{"formula": "Si: the Si(001) surface with 1 Ge and 3 H added, structure e618a3", "xc": "PBEsol", "E − E_initial [eV]": -0.31}